Simulation summary

crystal  symmetry  method  remark  energy relative to the composition-weighted average of Sr3V2O8 and Sr3As2O8 in their R-3m forms [meV per atom]
Sr3VAsO8  R3m, #160  r2SCAN+D3(BJ)-ATM  doubtful: the cell and its end members may not have kept one structure  -0.057